Calculated properties

zinc blende gallium arsenide, H_i, charge 0, spin 1/2, about C3v symmetry, nucleus: As with 4 Ga at 2.43 to 2.46 Å, 3.63 Å from the atom with the most spin, mean of 3 alike | DD-PBE0 on HSE06 geometries (remark: this charge is never the stable one) | eQV_zz/h at the ⁷⁵As nucleus -12.4 MHz | Voronoi spin population of the atom 0.013 electrons